When Ni2CuAl4 in Amm2 is calculated with PET-OMat-S (machine-learned potential) (remark: doubtful: the cell is unstable against strain in DFT), the Voigt–Reuss–Hill shear modulus is 34.31 GPa, the isotropic Young's modulus in the Voigt–Reuss–Hill (VRH) scheme is 94.25 GPa, the Poisson's ratio (Voigt–Reuss–Hill average) is 0.373, the longitudinal sound velocity vl (polycrystalline) is 5.757 km s⁻¹, the transverse wave speed cT in a polycrystalline solid is 2.587 km s⁻¹ and the Debye characteristic temperature from elastic data is 366.0 K.

We ran BEEF-vdW on RhAsTe in P213 and found that its Voigt–Reuss–Hill shear modulus is 68.15 GPa, its isotropic Young's modulus in the Voigt–Reuss–Hill (VRH) scheme is 168.7 GPa, its single-crystal elastic constant C11 is 227.6 GPa, its single-crystal elastic constant C12 is 47.12 GPa, its single-crystal elastic constant C44 is 56.41 GPa and its Poisson's ratio (Voigt–Reuss–Hill average) is 0.238.

We ran MACE-MPA-0 (machine-learned potential) on Ga6Al2N7P in P3m1 and found that its Voigt–Reuss–Hill shear modulus is 81.05 GPa, its isotropic Young's modulus in the Voigt–Reuss–Hill (VRH) scheme is 203.9 GPa, its single-crystal elastic constant C11 is 255.1 GPa, its single-crystal elastic constant C12 is 87.88 GPa, its single-crystal elastic constant C13 is 71.51 GPa and its single-crystal elastic constant C33 is 291.7 GPa.

We ran PET-OMat-S (machine-learned potential) on SrRhNiGa2 in I-4m2 and found that its Voigt–Reuss–Hill shear modulus is 32.64 GPa, its isotropic Young's modulus in the Voigt–Reuss–Hill (VRH) scheme is 84.64 GPa, its single-crystal elastic constant C11 is 110.7 GPa, its single-crystal elastic constant C12 is 49.44 GPa, its single-crystal elastic constant C13 is 56.11 GPa and its single-crystal elastic constant C33 is 83.31 GPa.

We ran EAM (force field) on Au3Ag5 in I-4m2 and found that its Voigt–Reuss–Hill shear modulus is 33.98 GPa, its isotropic Young's modulus in the Voigt–Reuss–Hill (VRH) scheme is 93.34 GPa, its single-crystal elastic constant C11 is 145.9 GPa, its single-crystal elastic constant C12 is 109.2 GPa, its single-crystal elastic constant C13 is 112.0 GPa and its single-crystal elastic constant C33 is 150.4 GPa.

When Cd4HgSe5 in R3m is calculated with DFT-PBEsol, the Voigt–Reuss–Hill shear modulus is 15.03 GPa, the isotropic Young's modulus in the Voigt–Reuss–Hill (VRH) scheme is 41.15 GPa, the single-crystal elastic constant C11 is 77.40 GPa, the single-crystal elastic constant C12 is 42.25 GPa, the single-crystal elastic constant C13 is 37.31 GPa and the single-crystal elastic constant C33 is 81.55 GPa.

When Pd2PtAl in P4/mmm is calculated with EAM (force field), the Voigt–Reuss–Hill shear modulus is 54.36 GPa, the isotropic Young's modulus in the Voigt–Reuss–Hill (VRH) scheme is 149.6 GPa, the alloy formation enthalpy from the Pm-3m parent compounds Pt3Al and Pd3Al is 30.47 meV atom⁻¹, the Poisson's ratio (Voigt–Reuss–Hill average) is 0.376, the longitudinal sound velocity vl (polycrystalline) is 4.754 km s⁻¹ and the transverse wave speed cT in a polycrystalline solid is 2.118 km s⁻¹.

We ran PET-MAD-S 1.6 (machine-learned potential) on La3Pt4Ga4 in Immm and found that its Voigt–Reuss–Hill shear modulus is 16.34 GPa, its isotropic Young's modulus in the Voigt–Reuss–Hill (VRH) scheme is 46.19 GPa, its highest phonon frequency at q = 0 for the cell used in the calculation is 210.0 cm-1, its Poisson's ratio (Voigt–Reuss–Hill average) is 0.413, its longitudinal sound velocity vl (polycrystalline) is 3.256 km s⁻¹ and its transverse wave speed cT in a polycrystalline solid is 1.252 km s⁻¹.

We ran PET-OMat-S (machine-learned potential) on WMo2Ru5 in Fmm2 and found that its Voigt–Reuss–Hill shear modulus is 120.5 GPa, its isotropic Young's modulus in the Voigt–Reuss–Hill (VRH) scheme is 315.3 GPa, its Poisson's ratio (Voigt–Reuss–Hill average) is 0.308, its longitudinal sound velocity vl (polycrystalline) is 5.884 km s⁻¹, its transverse wave speed cT in a polycrystalline solid is 3.099 km s⁻¹ and its Debye characteristic temperature from elastic data is 422.3 K.

When Pd5Ag2Au in Cmmm is calculated with EAM (force field), the Voigt–Reuss–Hill shear modulus is 40.60 GPa, the isotropic Young's modulus in the Voigt–Reuss–Hill (VRH) scheme is 112.7 GPa, the highest phonon frequency at q = 0 for the cell used in the calculation is 196.5 cm-1, the alloy formation enthalpy from the Cmmm parent compounds Pd5Ag3 and Pd5Au3 is 1.683 meV atom⁻¹, the Poisson's ratio (Voigt–Reuss–Hill average) is 0.388 and the longitudinal sound velocity vl (polycrystalline) is 4.180 km s⁻¹.

In experiments on InP (F-43m), the Young's modulus is 89 GPa. In experiments on InP (zincblende, F-43m), the shear modulus is 36.5 GPa (isotropic polycrystal average). When wurtzite InP is calculated with DFT (r2SCAN), the Voigt–Reuss–Hill shear modulus is 34.27 GPa, the isotropic Young's modulus in the Voigt–Reuss–Hill (VRH) scheme is 88.05 GPa, the single-crystal elastic constant C11 is 117.6 GPa, the single-crystal elastic constant C12 is 49.15 GPa, the single-crystal elastic constant C13 is 35.81 GPa and the single-crystal elastic constant C33 is 136.5 GPa.

We ran CHGNet 0.3.0 (machine-learned potential) on Cu2AgNi3O6 in C2/m and found that its Voigt–Reuss–Hill shear modulus is 17.38 GPa, its isotropic Young's modulus in the Voigt–Reuss–Hill (VRH) scheme is 49.36 GPa, its highest phonon frequency at q = 0 for the cell used in the calculation is 535.7 cm-1, its alloy formation enthalpy from the R-3m parent compounds CuNiO2 and AgNiO2 is 6.329 meV atom⁻¹, its Poisson's ratio (Voigt–Reuss–Hill average) is 0.420 and its longitudinal sound velocity vl (polycrystalline) is 4.515 km s⁻¹.

We ran rVV10 on zinc-blende MgS and found that its Voigt–Reuss–Hill shear modulus is 20.04 GPa, its isotropic Young's modulus in the Voigt–Reuss–Hill (VRH) scheme is 53.84 GPa, its single-crystal elastic constant C11 is 71.64 GPa, its single-crystal elastic constant C12 is 50.26 GPa, its single-crystal elastic constant C44 is 30.48 GPa and its Poisson's ratio (Voigt–Reuss–Hill average) is 0.344.

When BaInAgSSe2 in Cmcm is calculated with DFT-PBEsol, the Voigt–Reuss–Hill shear modulus is 13.52 GPa, the isotropic Young's modulus in the Voigt–Reuss–Hill (VRH) scheme is 37.22 GPa, the highest phonon frequency at q = 0 for the cell used in the calculation is 256.6 cm-1, the Poisson's ratio (Voigt–Reuss–Hill average) is 0.377, the longitudinal sound velocity vl (polycrystalline) is 3.299 km s⁻¹ and the transverse wave speed cT in a polycrystalline solid is 1.468 km s⁻¹.

When Pb5SSe4 in I4/m is calculated with DFT-PBEsol, the Voigt–Reuss–Hill shear modulus is 30.59 GPa, the isotropic Young's modulus in the Voigt–Reuss–Hill (VRH) scheme is 77.39 GPa, the single-crystal elastic constant C11 is 123.0 GPa, the single-crystal elastic constant C12 is 28.87 GPa and the single-crystal elastic constant C13 is 12.44 GPa.

We ran MACE-MPA-0 (machine-learned potential) on Co3Pd in Pm-3m and found that its Voigt–Reuss–Hill shear modulus is 101.2 GPa, its isotropic Young's modulus in the Voigt–Reuss–Hill (VRH) scheme is 257.4 GPa, its single-crystal elastic constant C11 is 282.4 GPa, its single-crystal elastic constant C12 is 141.2 GPa, its single-crystal elastic constant C44 is 128.7 GPa and its Poisson's ratio (Voigt–Reuss–Hill average) is 0.272.